Simulation summary

Crystal; Symmetry; Method; Density of states within about 0.2 eV of the Fermi energy [states/eV per atom]; ⟨vF⟩ [10⁵ m/s]
alpha-Ti; P63/mmc; DFT (PBE); 1.098; 2.707